First-principles data

hydroxylated (0001) surface of α-Al2O3 at a bridging OH coverage of 15.3 nm⁻², gain peak (mostly the O-H stretch of hydrogen-bonded OH bonded to two Al; the lower in wavenumber of 2 such) in the infrared difference spectrum (after less before, reacting groups only, field normal to the surface, 20 cm-1 line width) of the step O-H* + MoOCl4 → O-MoOCl3* + HCl, cell area 1.4 nm² by r2SCAN+rVV10 (remark: such values missed their lab check in r2SCAN+rVV10; the product may have lower forms) → harmonic wavenumber 3588 cm-1
monoclinic ZrO2 [P21/c], Sc on Zr's site next to Sc on Zr's site, charge -1, spin 1/2, about C1 symmetry, nucleus: O with 2 Zr at 2.02 to 2.13 Å and 1 Sc at 2.06 Å, 2.79 Å from the atom with the most spin by PBEsol on HSE06 geometries (remark: this charge is never the stable one) → isotropic ¹⁷O hyperfine coupling a -4.49 MHz, axial ¹⁷O hyperfine coupling b (A∥ = a + 2b) -8.65 MHz, quadrupole coupling eQVzz/h of ¹⁷O 0.85 MHz, net spin on the atom (in its Voronoi cell) 0.056 electrons
AlH2(iPr-amd) adsorbed on Al-terminated Ni2Al3(10-11), iPr-amd: N,N'-diisopropylacetamidinate by rev-vdW-DF2 (remark: this method missed its lab check) → adsorption energy (negative if bound) -2.14 eV, formation energy (against Al(s), CH4(g), NH3(g) and H2(g)) 4.08 eV
Ge(111) with a single hydrogen atom chemisorbed on each first-layer germanium atom, etch step (*Ge)GeH3 → *GeH + GeH2(g) (GeH2 leaving), 1.25 nm² surface cell by r2SCAN+rVV10 (remark: this method missed its lab check on desorption) → reaction energy (to the separated products) 2.42 eV
Sc(acac)3 adsorbed on Al/Sc-terminated Al3Sc(111) precovered with 10.3 Sc per nm², 2.03 nm² cell, acac: acetylacetonate by rev-vdW-DF2 (remark: this method missed its lab check on clean surfaces; the surface itself rearranges; it may split as it lands; it binds differently on the clean surface) → change in adsorption energy from the clean surface (positive if weaker) -8.66 eV
niobium replacing one titanium atom 0.6 Å below the C54 TiSi2(131) surface terminated by silicon and titanium, axis convention a < b < c by rev-vdW-DF2 (remark: this method missed its lab check on pure metals) → substitution energy (Nb taken from solid Nb, Ti returned to solid Ti) 0.12 eV, segregation energy (from the like site 4.6 Å deep, negative if this site is favored) 0.10 eV
2H-MoS2 [P63/mmc], N on S's site next to O on S's site, 2H polytype, at the measured lattice, charge -1, C3v symmetry, local vibrational mode: the highest of 3, shared by the defect's N and O by r²SCAN → isotope shift of the harmonic wavenumber (¹⁵N in place of ¹⁴N at the defect's N) -12.7 cm-1, isotope shift of the harmonic wavenumber (¹⁸O in place of ¹⁶O at the defect's O) -15.3 cm-1
CuAl2 [I4/mcm], Ca on Cu's site by r²SCAN → magnetic moment of Ca 0 μB, relaxation volume 27.9 Å³, shortest Ca-Cu distance 2.58 Å, shortest Ca-Al distance 2.73 Å
Ge-Ge bond-breaking attack of HF2⁻(aq) on the Ge(GeH3)(OH)2-GeH3 cluster model of germanium, with 6 extra explicit water molecules and 1 M etchant, via an associative route by LC-ωPBE-D3(BJ)/SMD//B3LYP-D4 (remark: this method missed its lab check; in ωB97M-V/SMD it lies below a neighboring minimum, so is no barrier from that side) → Gibbs energy of the third transition state relative to the separated reactants (H transfer, 25 °C) 119.1 kJ/mol
Si3N4 on the polar planes of Al0.25Ga0.75N, Ga atom (bonded to 4 N at 1.94 to 1.96 Å; 4.3 Å from the defect's centre; 5.9 Å into the Al0.25Ga0.75N from the interface at the metal face (0001) of Al0.25Ga0.75N) at interstitial H (charge +1; 3.9 Å into the Al0.25Ga0.75N from the interface at the metal face (0001) of Al0.25Ga0.75N) in a stack by r2SCAN ΔSCF on HSE06 geometries (remark: atoms' shifts narrowly missed their lab check; one small model of the interface) → core-level Ga 2p binding-energy shift (relative to the mean line inside the Al0.25Ga0.75N without the defect) 0.26 eV
pre-reaction complex of the gas-phase protolysis Hf(CH3O)Cl3 + CH3OH → Hf(CH3O)2Cl2 + HCl, 2S+1 = 1 by r2SCAN-D4//ωB97X-D3(BJ) (remark: not checked against measurements) → enthalpy at 298 K relative to the separated reactants -79.5 kJ/mol
clean Si0.75Ge0.25(001)-(2×1) surface, band of the scissor of AsH2 bonded to Si (one mode per cell) at the reacting site after the step AsH3(g) → AsH2* + H* (at the two atoms of one dimer (bare Si and bare Si)), cell area 2.4 nm² by PBEsol (remark: the product may have lower forms) → harmonic wavenumber 926 cm-1
the gas-phase oxidative addition RuCl4 + N2H4 → Ru(NH2)2Cl4 by ωB97X-D3(BJ) (remark: a ground state's spin is unsure; spin-contaminated) → transition-state entropy at 298 K and 1 bar (relative to the separated reactants, triplet path, step 2 of 2) -164.7 J/(mol K), zero-point contribution to the transition-state enthalpy (relative to the separated reactants, triplet path, step 2 of 2) -5.7 kJ/mol
amorphous mixed oxide of indium, gallium and zinc in the atomic proportions 5:1:6, In atom (bonded to 6 O; 3.74 Å from the defect) at an O vacancy (charge +2; the missing O was bonded to 1 In and 3 Zn; nearest metals Zn at 2.2 Å, In at 2.3 Å, Zn at 2.3 Å, Zn at 2.9 Å and Zn at 3.7 Å) by LAK on r2SCAN geometries (remark: such values missed their lab check, which had only other elements; a learned potential made the glass; includes a lasting rearrangement of the glass; the sign means little, as η is near 1) → quadrupole coupling C_Q of ¹¹⁵In -146 MHz
As vacancy in the interfacial region of pseudomorphic In0.5Al0.5As on In0.5Ga0.5As(001), 9.5 Å from interface 2 on the In0.5Ga0.5As side, at a site with 2 Ga and 2 In nearest neighbours by HSE06 (remark: one site in one model; one charge is only metastable; the defect moves or rebonds away from this site; not converged with the cell's size; this method missed its lab check; includes rebonding) → mass-weighted displacement ΔQ between the charge states (-1/-3) 12.7 amu^½ Å
Si(001)-2×1 surface without adsorbates, band of the scissor of NH2 bonded to Ge (one mode per cell) at the reacting site after the step NH3(g) → NH2* + H* (at neighbouring atoms of two dimers in one row (bare Ge and bare Ge)), cell area 2.4 nm² by rev-vdW-DF2 (remark: not checked against measurements; the product may have lower forms) → infrared intensity (per cell, field normal to the surface) 5.3 km/mol
hydroxylated (-111)-oriented monoclinic HfO2 surface with 2.3 × 10¹⁴ terminal and 2.3 × 10¹⁴ bridging OH per cm², band of the symmetric W-F stretch of F bonded to W (one mode per cell) at the reacting site after the step O-H* + WF6 → O-WF5* + HF, cell area 1.3 nm² by rev-vdW-DF2 (remark: such values missed their lab check in r2SCAN+rVV10; other bonds also changed, which the equation doesn't show; the product may have lower forms) → harmonic wavenumber 685 cm-1
a-MgSiO3, reaction Si-O + H2 → Si-H + H-O of one molecule with one Si-O bond, mean from a sample of 3 typical bonds by r2SCAN on r2SCAN+rVV10 geometries (remark: barely checked against measurements; a learned potential made the glass; probably about 0.2 eV too low, to judge by coupled cluster on molecules; the search is unsure in glasses with a metal; at some sites a higher saddle may lie on the way) → transition-state energy (relative to the free gas and the empty glass) 2.62 eV
the reaction COH* → OH* + C* on Rh(100) by RPBE//rev-vdW-DF2 → activation barrier from the adsorbed reactant 1.18 eV
amorphous mixed oxide of indium, gallium and zinc in the atomic proportions 3:1:1, O atom (bonded to 4 In at 2.12 to 2.31 Å), non-defective cell, melt-quench realization 7 by r²SCAN (remark: such values missed their lab check; a learned potential made the glass) → quadrupole coupling C_Q of ¹⁷O 3.11 MHz, field-gradient asymmetry η 0.49
gaseous Me2O, name: dimethyl ether by binary-encounter-Bethe (BEB) theory on G0W0 levels//ωB97X-D3(BJ) (remark: not checked against measurements) → electron-impact ionization rate coefficient (Maxwellian electrons, kT = 2 eV) 1.1e-16 m³/s, electron-impact ionization rate coefficient (Maxwellian electrons, kT = 3 eV) 1e-15 m³/s, electron-impact ionization rate coefficient (Maxwellian electrons, kT = 5 eV) 7.9e-15 m³/s, electron-impact ionization rate coefficient (Maxwellian electrons, kT = 10 eV) 4.7e-14 m³/s
amorphous mixed oxide of indium, gallium and zinc in the atomic proportions 2:1:3, Zn atom (bonded to 4 O; 3.59 Å from the defect) at an O vacancy (charge +2; the missing O was bonded to 2 Ga and 2 Zn; nearest metals Ga at 1.9 Å, Zn at 2.4 Å, Ga at 2.4 Å, Zn at 2.5 Å and Zn at 3.6 Å) by r²SCAN (remark: not checked against measurements; a learned potential made the glass; includes a lasting rearrangement of the glass; without the cell's charged background, about 0.2 eV higher per unit of positive charge; with the core hole its sign may differ) → initial-state Zn 1s binding-energy shift (relative to its element's mean in the defect-free film) -0.23 eV, initial-state Zn 1s binding-energy shift (relative to the same atom without the defect) -0.11 eV
niobium nitride [P-6m2], rhodium hopping between interstitial positions by optB86b-vdW on r2SCAN geometries (remark: not checked against measurements) → migration barrier (within the (001) plane) 2.09 eV, migration barrier (in all three dimensions) 2.85 eV, solution energy at the highest saddle (against bulk Rh) 12.03 eV
bare GaP(110) slab, etch step *GaCl + Cl2(g) → *GaCl-Cl + Cl (on 1 P), where Cl is shared with Ga (Cl2 splitting its Cl-Cl bond; once the site has reacted with 1 Cl2), 1.25 nm² surface cell by HSE06-D3(BJ)//r2SCAN+rVV10 (remark: not checked against measurements; a barrierless path may exist; a higher saddle may lie on the way; a lower path may exist; the molecule first splits at other atoms; the saddle covers only a later part of the step) → activation barrier (from the start of the path) 1.07 eV, transition-state energy (relative to the separated reactants) -1.95 eV
tetragonal BTO, lithium-for-titanium substitution (Li(Ti)), Δμi = 0 for all elements, relative to the elemental phases by HSE06 (remark: the perfect host is probably unstable at 0 K; a hybrid suits this metal reservoir poorly; not checked against measurements) → formation energy with Fermi level in mid gap 6.20 eV, most stable charge with Fermi level in mid gap -3 e, formation energy with Fermi level at valence band top (charge -3) 11.22 eV
ordered Hf0.5Zr0.5O2 [Pc], aluminum-for-hafnium substitution paired with a tungsten-for-hafnium substitution (Al(Hf)–W(Hf)), polar orthorhombic phase, Hf and Zr in alternate (001) planes, charge 0, spin 1/2, about C1 symmetry, nucleus: Zr with 7 O at 2.06 to 2.27 Å, 3.39 Å from the atom with the most spin by HSE06 (remark: hardly checked against measurements for such a metal; the isotropic part is numerically unsure by about 3 MHz; the isotropic part lacks core polarization) → isotropic ⁹¹Zr hyperfine coupling a -8.12 MHz
V_O + N near the interface of a-HfO2 on a-In3GaZn2O8, at a depth of 2.9 Å in amorphous In3GaZn2O8 from interface 1 by r²SCAN (remark: one site in one model; the glass itself may hold the carrier; includes a wider rearrangement of the stack; its depth differs with its charge; the same calculation in HSE06 missed its lab check) → transition level above valence band of amorphous In3GaZn2O8 (+4/+3) 0.21 eV
M-phase (P21/c) Hf0.5Zr0.5O2 (-111) film with 6 layers of metal ions and vacuum on both sides, Hf and Zr in alternate planes, bare, doped with 1 La for Hf and 1 interstitial H per 44 Å² cell, dopants in the middle layers by r2SCAN+rVV10 (remark: not checked against measurements) → mean change on doping in the bond vectors of cation layer 1 (counted from the surface, mean of both faces) 0.02 Å, mean change on doping in the bond vectors of cation layer 2 (counted from the surface, mean of both faces) 0.05 Å, mean change on doping in the bond vectors of cation layer 3 (counted from the surface, mean of both faces) 0.19 Å
a shorted capacitor of wurtzite Al0.67Sc0.33N (0001) on Pt(111) and under Nb-ended NbN(111), 8 cation planes thick, ordered alloy with zigzag chains of the rarer cation, fcc Pt and rock-salt NbN strained to fit the film, abrupt single-domain model, polarized toward the top interface, at the interface that the polarization points away from by r2SCAN+rVV10 (remark: not checked against measurements; the top electrode is strained by up to 5.0%) → areal density of contacts from the film's Al to the electrode's Pt 21.7 per nm², shortest length of contacts from the film's Al to the electrode's Pt 2.99 Å, mean length of contacts from the film's Al to the electrode's Pt 3.03 Å
amorphous In-Ga-O with In:Ga = 2:1, O atom (of a hydroxyl; neighbours In at 2.15 Å (which has 5 O), In at 2.30 Å (7 O), In at 2.56 Å (7 O); H at 0.967 Å; 0.97 Å from the defect) at interstitial H (charge -1; as a hydroxyl; nearest metals In at 2.6 Å, In at 2.6 Å, Ga at 2.8 Å, Ga at 2.9 Å and In at 2.9 Å) by r²SCAN (remark: such values missed their lab check; a learned potential made the glass; it may ionize in a larger cell; metals trap two of the electrons, and in HSE06 such forms are almost never as stable as charge +1; includes a lasting rearrangement of the glass) → quadrupole coupling C_Q of ¹⁷O -6.46 MHz, field-gradient asymmetry η 0.56
amorphous Ga-Zn-O with Ga:Zn = 5:1, O atom (bonded to 3 Ga at 1.84 to 1.92 Å), non-defective cell, melt-quench realization 4 by HSE06 on r2SCAN geometries (remark: such values missed their lab check; a learned potential made the glass) → quadrupole coupling C_Q of ¹⁷O 6.40 MHz
homogeneous gas reaction in which PtCl2(CO)2 and GeH4 swap ligands to yield PtHCl(CO)2 and GeH3Cl by ωB97X-D3(BJ) → Pt-H distance (new bond in the first product) 1.58 Å, Pt-H Mayer bond order (new bond in the first product) 0.85, Hirshfeld charge on the Pt in the first product 0.22 e, Ge-Cl distance (new bond in the second product) 2.15 Å, Ge-Cl Mayer bond order (new bond in the second product) 1.01, Hirshfeld charge on the Ge in the second product 0.33 e